{"compound": "GeSn8C", "space_group": "R3m, #160", "method": "MS-PBEl", "remark": "doubtful: it includes the strain energy of another functional's geometry", "formation energy per atom [eV per atom]": 0.39}
{"compound": "WTa2S2Se4", "space_group": "P3m1, #156", "method": "rev-vdW-DF2", "formation energy per atom [eV per atom]": -0.80}
{"compound": "Ta-Nb-Ni compound TaNbNi", "space_group": "Fmmm, #69", "method": "HSE06", "formation energy per atom [eV per atom]": -0.17}
{"compound": "SiSeS", "space_group": "Pbcm, #57", "system": "Pbcm ordered phase, 33% dissimilar pairs", "method": "rev-vdW-DF2", "remark": "doubtful: it relaxed to a cell whose proportions differ from the given one's by over 8%", "formation energy per atom [eV per atom]": -0.55}